Within GGA-PBEsol, Cr3Ni5 (Cmmm) (remark: doubtful) is found to have a lattice parameter a of 6.954 Å, a cell length b of 7.204 Å and a c lattice constant of 3.436 Å. CsAuZnTe₂ (Cmme) was studied in r²SCAN, where its lattice parameter a equals 6.705 Å, its cell length b equals 14.57 Å and its c lattice constant equals 7.192 Å. Within r²SCAN, a mercury-on-gallium substitution in ScAg₂GaS₄ (I4̄) (1 in every 5 substituted) is found to have a lattice parameter a of 5.761 Å, a c lattice constant of 11.15 Å, a ⟨dNN⟩ (dopant site, 4-fold coordination) of 2.546 Å and a relative change in volume per atom of 1.246 %. A selenium-on-sulfur substitution (next to 4 Ag and 2 Y) in CaYAgS₃ (C2/m) (1 in every 18 substituted) was studied in r²SCAN, where its lattice parameter a equals 17.29 Å, its cell length b equals 3.885 Å, its c lattice constant equals 8.194 Å, its ⟨dNN⟩ (dopant site, 6-fold coordination) equals 2.738 Å and its relative change in volume per atom equals 0.792 %. MnAl (manganese aluminum) (I4₁/amd) was studied in GGA-PBEsol, where its lattice parameter a equals 3.607 Å, its c lattice constant equals 8.084 Å, its theoretical density equals 5.174 g cm⁻³, its nearest-neighbor distance averaged over all atoms equals 2.551 Å and its min. internuclear distance equals 2.551 Å. Experiment gives MnAl (τ (L1_0), P4/mmm) a density of 5.2 g/cm³. A chlorine-on-selenium substitution (site 3 of 3) in Ta₂Se₃Te (P6̄m2) (1 in every 18 substituted) was studied in r2SCAN+D3(BJ), where its lattice parameter a equals 3.489 Å, its c lattice constant equals 26.50 Å, its ⟨dNN⟩ (dopant site, 3-fold coordination) equals 2.580 Å and its relative change in volume per atom equals -0.554 %. A niobium-on-tungsten substitution in WMoNi₂ (P4/mmm) (1 in every 8 substituted) was studied in r²SCAN, where its lattice parameter a equals 3.733 Å, its c lattice constant equals 3.744 Å, its ⟨dNN⟩ (dopant site, 12-fold coordination) equals 2.671 Å and its relative change in volume per atom equals 0.407 %. CsCaBr₃ (cesium calcium tribromide) (Cmcm) was studied in HSE, where its lattice parameter a equals 4.378 Å, its cell length b equals 15.21 Å, its c lattice constant equals 11.14 Å, its theoretical density equals 3.697 g cm⁻³, its nearest-neighbor distance averaged over all atoms equals 3.065 Å and its min. internuclear distance equals 2.899 Å. In the lab, CsCaBr3 (Pm-3m) shows a density of 3.72 g/cm³ (Eu2+-doped). Within r²SCAN, Co₂₆Pb (Fm3̄m) is found to have a lattice parameter a of 10.68 Å. Zr2ZnSi (C2) was studied in r²SCAN, where its lattice parameter a equals 3.841 Å, its cell length b equals 10.14 Å and its c lattice constant equals 3.778 Å. Within r²SCAN, V₂Mo₂Ge₃Si₅ (Amm2) is found to have a lattice parameter a of 9.095 Å, a cell length b of 4.550 Å and a c lattice constant of 7.918 Å. Within r²SCAN, AgCu₂BiF₈ (I4̄) is found to have a lattice parameter a of 5.608 Å and a c lattice constant of 10.28 Å.